Calculated properties

When trigonal Cd3ZnS3Te (#156) is calculated with DFT (PBEsol), the bulk modulus is 56 GPa.
When hexagonal HfPt6Si4 (#187) is calculated with DFT (PBEsol), the bulk modulus is 218 GPa.
When orthorhombic Ba2Pd2SiGe5 (#38) is calculated with r2SCAN meta-GGA, the bulk modulus is 77 GPa.
When CaMg2S3 (P-3m1) is calculated with MACE-MPA-0+D3(BJ) (machine-learned potential), the bulk modulus is 75 GPa.
We ran HSE06 hybrid DFT on hexagonal TiCuIn (#194) and found that its bulk modulus is 113 GPa.
We ran HSE06 hybrid DFT on tetragonal ScZrRu2 (#123) and found that its bulk modulus is 178 GPa.
When orthorhombic LaNi3Cu2 (#65) is calculated with MACE-MPA-0 (machine-learned potential), the bulk modulus is 108 GPa.
We ran PET-OMAD-S (machine-learned potential) on CsCl-type LiHg (#221) and found that its bulk modulus is 38 GPa.
When tetragonal MnFe2Ni (#139) is calculated with MEAM (force field), the bulk modulus is 157 GPa.
When trigonal Rb2YScS4 (#164) is calculated with PET-MAD-S 1.6 (machine-learned potential), the bulk modulus is 48 GPa.
When ZnPtNi2N (P4/mmm) is calculated with DFT (PBEsol), the bulk modulus is 214 GPa.
When tetragonal Ag4Al (#87) is calculated with r2SCAN meta-GGA, the bulk modulus is 106 GPa.
We ran PET-OMAD-S (machine-learned potential) on tetragonal AuCuInGaTe4 (#82) and found that its bulk modulus is 51 GPa.
When AuSn2Sb (R-3m) is calculated with PET-OMat-S (machine-learned potential), the bulk modulus is 56 GPa.
We ran PET-MAD-S 1.6 (machine-learned potential) on rhombohedral ScTlS2 (#166) and found that its bulk modulus is 45 GPa.
When tetragonal Nb3W2Al (#123) is calculated with PET-OMat-S (machine-learned potential), the bulk modulus is 188 GPa.